{"compound": "Al2O3 in non-crystalline form", "system": "reaction Al-O + H2O → Al-OH + H-O of one molecule with one Al-O bond, local geometry of one bond selected for a low transition state: length 1.72 Å, Al–O–Al angles involving it 127° and 148°, 4 O nearest neighbours at the attacked Al, 3 Al at the leaving O", "method": "r2SCAN+rVV10", "remark": "this method missed its lab check on reaction energies; a learned potential made the glass; other bonds change too; the search is unsure in glasses with a metal; the attacked bond doesn't fully break; includes a lasting rearrangement of the glass", "reaction free energy (25 °C, 1 bar of each gas) [eV]": -0.41, "reaction free energy (400 °C, 1 bar of each gas) [eV]": 0.24, "reaction free energy (900 °C, 1 bar of each gas) [eV]": 1.07}
{"compound": "Si2N2O in non-crystalline form", "system": "reaction Si-O + NH3 → Si-NH2 + H-O of one molecule with one Si-O bond, single site chosen for a low-energy transition state: bond length 1.63 Å, Si under attack with 3 O and 1 N neighbors, departing O with 2 Si neighbors and a bond angle of 122°", "method": "r2SCAN+rVV10", "remark": "this method missed its lab check on reaction energies; a learned potential made the glass; the attacked bond doesn't fully break", "reaction free energy (25 °C, 1 bar of each gas) [eV]": 0.56, "reaction free energy (400 °C, 1 bar of each gas) [eV]": 1.18, "reaction free energy (900 °C, 1 bar of each gas) [eV]": 1.95}
{"compound": "MgSiO3 in non-crystalline form", "system": "reaction Si-O + NH3 → Si-NH2 + H-O of one molecule with one Si-O bond, one representative 1.62 Å bond forming angles of 80°, 128° and 139° at O, with 4 O ligands on the attacked Si and 1 Si and 3 Mg on the leaving O", "method": "r2SCAN+rVV10", "remark": "this method missed its lab check on reaction energies; a learned potential made the glass; other bonds change too; the search is unsure in glasses with a metal; includes a settling of the glass itself; counted from a lower form of the glass", "reaction free energy (25 °C, 1 bar of each gas) [eV]": 2.33, "reaction free energy (400 °C, 1 bar of each gas) [eV]": 3.00, "reaction free energy (900 °C, 1 bar of each gas) [eV]": 3.85}
{"compound": "Hf2Si2O5N2 in non-crystalline form", "system": "reaction Si-N + H2O → Si-OH + H-N of one molecule with one Si-N bond, a single 1.69 Å bond taken as typical, Si under attack has 2 Si–O and 2 Si–N bonds, leaving N bridges 3 Si with angles of 120° and 151° to the attacked bond", "method": "r2SCAN+rVV10", "remark": "this method missed its lab check on reaction energies; a learned potential made the glass; other bonds change too; the search is unsure in glasses with a metal; the attacked bond doesn't fully break", "reaction free energy (25 °C, 1 bar of each gas) [eV]": 1.42, "reaction free energy (400 °C, 1 bar of each gas) [eV]": 2.09, "reaction free energy (900 °C, 1 bar of each gas) [eV]": 2.95}
{"compound": "Si32P4O74 supercell representing PSG with Si/P = 8", "system": "reaction P-O + HCl → P-Cl + H-O of one molecule with one P-O bond, at a representative 1.57 Å P–O bond, attacked P coordinated by 4 O, leaving O by 1 P and 1 Si, P–O–Si angle 134°", "method": "r2SCAN+rVV10", "remark": "this method missed its lab check on reaction energies; the glass is a bond-switching model", "reaction free energy (25 °C, 1 bar of each gas) [eV]": 0.99, "reaction free energy (400 °C, 1 bar of each gas) [eV]": 1.54, "reaction free energy (900 °C, 1 bar of each gas) [eV]": 2.24}
{"compound": "amorphous SiO2 (OH/Si = 1/6, modeled as Si36O75H6)", "system": "reaction Si-O + H2 → Si-H + H-O of one molecule with one Si-O bond, one representative site, d(Si–O) = 1.61 Å, ∠Si–O–Si = 157°, attacked Si bound to 4 O, leaving O to 2 Si", "method": "r2SCAN+rVV10", "remark": "this method missed its lab check on reaction energies; the glass is a bond-switching model", "reaction free energy (25 °C, 1 bar of each gas) [eV]": 1.83, "reaction free energy (400 °C, 1 bar of each gas) [eV]": 2.30, "reaction free energy (900 °C, 1 bar of each gas) [eV]": 2.91}
{"compound": "OSG network (SiCOH) of composition Si27C18O45H54 with 1.5 silicon atoms per CH3 group", "system": "reaction Si-CH3 + H2S → Si-SH + CH4 of one molecule with one Si-CH3 bond, scission of one 1.83 Å bond chosen for its low-lying transition state, with 3 O and 1 C around the attacked silicon and 3 H and 1 Si around the leaving carbon, whose other bonds lie 111°, 111° and 111° from it", "method": "r2SCAN+rVV10", "remark": "this method missed its lab check on reaction energies; the glass is a bond-switching model", "ΔG of reaction with the byproduct outgassed at 25 °C, 1 bar per gas [eV]": -0.50, "ΔG of reaction with the byproduct outgassed at 400 °C, 1 bar per gas [eV]": -0.41, "ΔG of reaction with the byproduct outgassed at 900 °C, 1 bar per gas [eV]": -0.27}
{"compound": "Si44O66 model of amorphous SiOₓ with x = 1.5", "system": "reaction Si-O + H2O → Si-OH + H-O of one molecule with one Si-O bond, one bond chosen for product stability, 1.63 Å long, coordination 4 O at the attacked Si and 2 Si at the leaving O, angle at that O 153°", "method": "r2SCAN+rVV10", "remark": "this method missed its lab check on reaction energies; the glass is a bond-switching model", "reaction free energy (25 °C, 1 bar of each gas) [eV]": 0.10, "reaction free energy (400 °C, 1 bar of each gas) [eV]": 0.69, "reaction free energy (900 °C, 1 bar of each gas) [eV]": 1.45}
{"compound": "amorphous SiBCN with 8 at.% H (Si28B24N54C8H10 model)", "system": "reaction Si-C + HF → Si-F + H-C of one molecule with one Si-C bond, for a single 1.82 Å bond selected for its low transition-state energy, attacked Si coordinated by 3 N and 1 C, leaving C by 1 B and 2 Si at 106° and 133° to that bond", "method": "r2SCAN+rVV10", "remark": "this method missed its lab check on reaction energies; the glass is a bond-switching model; other bonds change too; this glass's gap and easiest reactions may be those of defects; the attacked bond doesn't fully break; counted from a lower form of the glass", "reaction free energy (25 °C, 1 bar of each gas) [eV]": -1.04, "reaction free energy (400 °C, 1 bar of each gas) [eV]": -0.45, "reaction free energy (900 °C, 1 bar of each gas) [eV]": 0.31}
{"compound": "amorphous H12Si108 (a-Si:H, 10 at.% H)", "system": "reaction Si-H + H2O → Si-OH + H2 of one molecule with one Si-H bond, at one 1.49 Å bond picked as typical, with the attacked Si bonded to H at 1.49, H at 1.49, Si at 2.30 and Si at 2.30 Å, and the leaving H to 1 Si", "method": "r2SCAN+rVV10", "remark": "this method missed its lab check on reaction energies; a learned potential made the glass; some cells of the glass have a lower form", "ΔG of reaction with the byproduct outgassed at 25 °C, 1 bar per gas [eV]": -0.52, "ΔG of reaction with the byproduct outgassed at 400 °C, 1 bar per gas [eV]": -0.40, "ΔG of reaction with the byproduct outgassed at 900 °C, 1 bar per gas [eV]": -0.28}
{"compound": "non-crystalline SiCN hydrogenated to 39 at.% H (cell formula Si36N22C28H54)", "system": "reaction Si-H + H2S → Si-SH + H2 of one molecule with one Si-H bond, at one 1.5 Å bond picked for a low product, with the attacked Si bonded to 1 H, 1 N and 2 C, and the leaving H to 1 Si", "method": "r2SCAN+rVV10", "remark": "this method missed its lab check on reaction energies; the glass is a bond-switching model", "ΔG of reaction with the byproduct outgassed at 25 °C, 1 bar per gas [eV]": -0.76, "ΔG of reaction with the byproduct outgassed at 400 °C, 1 bar per gas [eV]": -0.63, "ΔG of reaction with the byproduct outgassed at 900 °C, 1 bar per gas [eV]": -0.51}
{"compound": "InGaZnO4 in non-crystalline form", "system": "reaction In-O + H2O → In-OH + H-O of one molecule with one In-O bond, at one 2.09 Å bond picked as typical, with the attacked In bonded to 5 O, and the leaving O to 1 Ga, 1 Zn and 1 In at angles of 102° and 137° to the bond", "method": "r2SCAN+rVV10", "remark": "this method missed its lab check on reaction energies; a learned potential made the glass; other bonds change too; the search is unsure in glasses with a metal; the attacked bond doesn't fully break; the search may have missed a lower form", "reaction free energy (25 °C, 1 bar of each gas) [eV]": 1.59, "reaction free energy (400 °C, 1 bar of each gas) [eV]": 2.24, "reaction free energy (900 °C, 1 bar of each gas) [eV]": 3.07}
{"compound": "Si40O70 model of amorphous SiOₓ with x = 1.75", "system": "reaction Si-Si + H2O → Si-OH + H-Si of one molecule with one Si-Si bond, at one 2.35 Å bond picked for a low product and as typical, with the attacked Si bonded to 3 O and 1 Si, and the leaving Si to 3 O and 1 Si at angles of 102°, 103° and 132° to the bond", "method": "r2SCAN+rVV10", "remark": "this method missed its lab check on reaction energies; the glass is a bond-switching model", "reaction free energy (25 °C, 1 bar of each gas) [eV]": -0.19, "reaction free energy (400 °C, 1 bar of each gas) [eV]": 0.47, "reaction free energy (900 °C, 1 bar of each gas) [eV]": 1.30}
{"compound": "organosilicate glass (SiCOH) with CH3/Si = 1 (Si22C22O33H66 model)", "system": "reaction Si-CH3 + HCl → Si-Cl + CH4 of one molecule with one Si-CH3 bond, scission of one 1.85 Å bond chosen for its low-lying transition state, with 2 O and 2 C around the attacked silicon and 3 H and 1 Si around the leaving carbon, whose other bonds lie 111°, 111° and 113° from it", "method": "r2SCAN+rVV10", "remark": "this method missed its lab check on reaction energies; the glass is a bond-switching model", "ΔG of reaction with the byproduct outgassed at 25 °C, 1 bar per gas [eV]": -1.06, "ΔG of reaction with the byproduct outgassed at 400 °C, 1 bar per gas [eV]": -1.03, "ΔG of reaction with the byproduct outgassed at 900 °C, 1 bar per gas [eV]": -0.95}
{"compound": "borophosphosilicate glass with three B and two P to 14 Si (modelled as Si28B6P4O75)", "system": "reaction Si-O + H2 → Si-H + H-O of one molecule with one Si-O bond, at one 1.6 Å bond picked for a low transition state, with the attacked Si bonded to 4 O, and the leaving O to 2 Si at an angle of 149° to the bond", "method": "r2SCAN+rVV10", "remark": "this method missed its lab check on reaction energies; the glass is a bond-switching model", "reaction free energy (25 °C, 1 bar of each gas) [eV]": 1.49, "reaction free energy (400 °C, 1 bar of each gas) [eV]": 1.97, "reaction free energy (900 °C, 1 bar of each gas) [eV]": 2.63}
{"compound": "hydrogenated amorphous silicon carbide (a-SiC:H, 42 at.% H, Si40C44H60 cell)", "system": "reaction Si-Si + HCl → Si-Cl + H-Si of one molecule with one Si-Si bond, local geometry of one site picked for a low-lying saddle point: 2.28 Å bond from the attacked Si (bound to 2 C, 2 Si) to the leaving Si (bound to 3 C, 1 Si, angles to the bond 103°, 112° and 117°)", "method": "r2SCAN+rVV10", "remark": "this method missed its lab check on reaction energies; the glass is a bond-switching model; other bonds change too", "reaction free energy (25 °C, 1 bar of each gas) [eV]": 1.39, "reaction free energy (400 °C, 1 bar of each gas) [eV]": 1.96, "reaction free energy (900 °C, 1 bar of each gas) [eV]": 2.69}
{"compound": "amorphous SiOCN with 11 at.% H (Si40O40N18C10H14 model)", "system": "reaction Si-N + NH3 → Si-NH2 + H-N of one molecule with one Si-N bond, at a single typical bond 1.77 Å long, where the attacked Si has 1 Si–O, 2 Si–N and 1 Si–C bonds and the leaving N has 3 N–Si bonds, the reacting one at 107° and 122° to the others", "method": "r2SCAN+rVV10", "remark": "this method missed its lab check on reaction energies; the glass is a bond-switching model; other bonds change too", "reaction free energy (25 °C, 1 bar of each gas) [eV]": 2.06, "reaction free energy (400 °C, 1 bar of each gas) [eV]": 2.75, "reaction free energy (900 °C, 1 bar of each gas) [eV]": 3.63}
{"compound": "SnO2 in non-crystalline form", "system": "reaction Sn-O + HF → Sn-F + H-O of one molecule with one Sn-O bond, a single typical 2.05 Å bond between the attacked Sn (bound to 6 O) and the leaving O (bound to 3 Sn, angles to the bond 102° and 130°)", "method": "r2SCAN+rVV10", "remark": "this method missed its lab check on reaction energies; a learned potential made the glass; other bonds change too; the search is unsure in glasses with a metal; the molecule falls apart with no barrier; the attacked bond doesn't fully break", "reaction free energy (25 °C, 1 bar of each gas) [eV]": 0.82, "reaction free energy (400 °C, 1 bar of each gas) [eV]": 1.40, "reaction free energy (900 °C, 1 bar of each gas) [eV]": 2.14}
{"compound": "amorphous silicon oxyfluoride (SiOF) whose F atomic fraction is 7% (represented by Si36F8O68)", "system": "reaction Si-F + H2O → Si-OH + HF of one molecule with one Si-F bond, one 1.59 Å bond chosen for a low-energy saddle point, first coordination shell 1 F + 3 O around the attacked Si and 1 Si around the leaving F", "method": "r2SCAN+rVV10", "remark": "this method missed its lab check on reaction energies; the glass is a bond-switching model", "ΔG of reaction with the byproduct outgassed at 25 °C, 1 bar per gas [eV]": 0.32, "ΔG of reaction with the byproduct outgassed at 400 °C, 1 bar per gas [eV]": 0.36, "ΔG of reaction with the byproduct outgassed at 900 °C, 1 bar per gas [eV]": 0.40}
{"compound": "organosilicate glass (SiCOH) with one methyl group to three Si (modelled as Si30C10O55H30)", "system": "reaction Si-O + H2O → Si-OH + H-O of one molecule with one Si-O bond, at one 1.62 Å bond picked as typical, with the attacked Si bonded to 4 O, and the leaving O to 2 Si at an angle of 132° to the bond", "method": "r2SCAN+rVV10", "remark": "this method missed its lab check on reaction energies; the glass is a bond-switching model", "reaction free energy (25 °C, 1 bar of each gas) [eV]": 0.65, "reaction free energy (400 °C, 1 bar of each gas) [eV]": 1.26, "reaction free energy (900 °C, 1 bar of each gas) [eV]": 2.02}
{"compound": "B-doped silica glass with B/Si = 4/15 (simulated as Si30B8O72)", "system": "reaction Si-O + H2O → Si-OH + H-O of one molecule with one Si-O bond, one representative site, d(Si–O) = 1.63 Å, ∠Si–O–Si = 140°, attacked Si bound to 4 O, leaving O to 2 Si", "method": "r2SCAN+rVV10", "remark": "this method missed its lab check on reaction energies; the glass is a bond-switching model", "reaction free energy (25 °C, 1 bar of each gas) [eV]": 0.96, "reaction free energy (400 °C, 1 bar of each gas) [eV]": 1.58, "reaction free energy (900 °C, 1 bar of each gas) [eV]": 2.38}
{"compound": "amorphous AlN", "system": "reaction Al-N + HCl → Al-Cl + H-N of one molecule with one Al-N bond, at one 1.92 Å bond picked as typical, with the attacked Al bonded to 4 N, and the leaving N to 4 Al at angles of 102°, 106° and 124° to the bond", "method": "r2SCAN+rVV10", "remark": "this method missed its lab check on reaction energies; a learned potential made the glass; other bonds change too; the search is unsure in glasses with a metal; the molecule falls apart with no barrier", "reaction free energy (25 °C, 1 bar of each gas) [eV]": 2.96, "reaction free energy (400 °C, 1 bar of each gas) [eV]": 3.61, "reaction free energy (900 °C, 1 bar of each gas) [eV]": 4.46}
{"compound": "amorphous BN with sp² bonding", "system": "reaction B-N + NH3 → B-NH2 + H-N of one molecule with one B-N bond, a single typical 1.5 Å bond between the attacked B (bound to 3 N) and the leaving N (bound to 3 B, angles to the bond 114° and 115°)", "method": "r2SCAN+rVV10", "remark": "this method missed its lab check on reaction energies; the glass is a bond-switching model; other bonds change too", "reaction free energy (25 °C, 1 bar of each gas) [eV]": 0.03, "reaction free energy (400 °C, 1 bar of each gas) [eV]": 0.72, "reaction free energy (900 °C, 1 bar of each gas) [eV]": 1.62}
{"compound": "LaAlO3 in non-crystalline form", "system": "reaction La-O + HF → La-F + H-O of one molecule with one La-O bond, attack at La in 6-fold O coordination, breaking a typical 2.5 Å bond to O, which has 1 Al and 3 La nearest neighbors and bond angles of 94°, 98° and 141° with that bond", "method": "r2SCAN+rVV10", "remark": "this method missed its lab check on reaction energies; a learned potential made the glass; other bonds change too; the search is unsure in glasses with a metal; the molecule falls apart with no barrier", "reaction free energy (25 °C, 1 bar of each gas) [eV]": -0.72, "reaction free energy (400 °C, 1 bar of each gas) [eV]": -0.14, "reaction free energy (900 °C, 1 bar of each gas) [eV]": 0.59}